crystal; case; method; remark; ⁷¹Ga quadrupole coupling C_Q (eQV_zz/h) [MHz]
amorphous 1:4:1 indium-gallium-zinc oxide; "Ga atom (bonded to 4 O; 3.54 Å from the defect) at an O vacancy holding one H (charge +1; as H on metal; the missing O was bonded to 1 In and 3 Ga; nearest metals Ga at 1.9 Å, Ga at 2.1 Å, Ga at 2.5 Å, In at 2.5 Å and Ga at 3.2 Å)"; LAK on r²SCAN geometries; "such values missed their lab check; a learned potential made the glass"; 13.7